{"formula": "H-terminated Ge(110) (one H per top Ge atom) with 8.8 H per nm² replaced by Br", "case": "removal of one surface atom as GeBr2(g), 1.36 nm^2 surface supercell", "xc": "r2SCAN+rVV10", "remark": "not checked against measurements; a rebuilt layer, which a real surface needn't reach; an upper bound", "removal energy at the easiest site found, with any ligands taken from the surface [eV]": 2.84}
{"formula": "rearranged form of fluorinated α-Al2O3(1-102), with terminal F and bridging F, after replacing 3.3 O per nm² by 2 F each", "case": "removal of one surface atom as AlF3(g), 1.22 nm^2 surface supercell", "xc": "r2SCAN+rVV10", "remark": "not checked against measurements; a rebuilt layer, which a real surface needn't reach; an upper bound", "removal energy at the easiest site found, with any ligands taken from the surface [eV]": 3.52}
{"formula": "H-covered ZrN(100) at a coverage of 14.3 H atoms/nm², starting from the clean surface", "case": "removal of one surface atom as Zr(g), 0.84 nm^2 surface supercell", "xc": "RPBE//r2SCAN+rVV10", "remark": "not checked against measurements; a rebuilt layer, which a real surface needn't reach; an upper bound", "removal energy at the easiest site found, with any ligands taken from the surface [eV]": 7.99}
{"formula": "originally adsorbate-free Si(100) with buckled dimer rows in p(2×2) order, with 10.2 S nm⁻² added by adsorption", "case": "removal of one surface atom as SiS(g), 1.18 nm^2 surface supercell", "xc": "r2SCAN+rVV10", "remark": "not checked against measurements; a rebuilt layer, which a real surface needn't reach; an upper bound", "removal energy at the easiest site found, with any ligands taken from the surface [eV]": 3.87}
{"formula": "rearranged bare β-Si3N4(0001) after hydrogen adsorption to a coverage of 4.0 nm⁻²", "case": "removal of one surface atom as NH3(g), 1.50 nm^2 surface supercell", "xc": "RPBE//r2SCAN+rVV10", "remark": "not checked against measurements; an upper bound", "removal energy at the easiest site found, with any ligands taken from the surface [eV]": 5.60}
{"formula": "AlN(10-10) slab with 9.7 HCl per nm² adsorbed on its originally bare surface", "case": "removal of one surface atom as AlCl3(g), 0.93 nm^2 surface supercell", "xc": "r2SCAN+rVV10", "remark": "not checked against measurements; a rebuilt layer, which a real surface needn't reach; an upper bound", "removal energy at the easiest site found, with any ligands taken from the surface [eV]": 0.85}
{"formula": "fluorinated anatase TiO2(101), with 5.2 terminal F and 5.2 bridging F per nm², after adsorbing 1.7 HF per nm²", "case": "removal of one surface atom as H2O(g), 1.16 nm² cell", "xc": "HSE06//r2SCAN+rVV10", "remark": "not checked against measurements; a rebuilt layer, which a real surface needn't reach; an upper bound", "removal energy at the easiest site found, with any ligands taken from the surface [eV]": 0.75}
{"formula": "Cl/diamond(100), coverage 15.8 Cl nm⁻², adsorbed on the clean 2×1 reconstruction with symmetric dimers", "case": "removal of one surface atom as CCl2(g), 1.01 nm^2 surface supercell", "xc": "RPBE//r2SCAN+rVV10", "remark": "not checked against measurements; a rebuilt layer, which a real surface needn't reach; an upper bound; r2SCAN+rVV10's magnetism here may be an artefact", "removal energy at the easiest site found, with any ligands taken from the surface [eV]": 4.11}